DFT results

Ni on Si's site in 4H-SiC (P63mc) (4H polytype, charge +1, spin 1/2, on the hexagonal site of Si, about Cs symmetry, nucleus: C with 3 Si at 1.89 to 1.91 Å and 1 Ni at 1.92 Å, 1.92 Å from the atom with the most spin, mean of 2 alike) was studied in r2SCAN on HSE06 geometries (remark: in a test radical the isotropic part was over 25% off the all-electron value), where its ¹³C isotropic hyperfine parameter a_iso equals 8.93 MHz and its axial component b of the carbon-13 hyperfine tensor (A∥ = a + 2b) equals 6.78 MHz.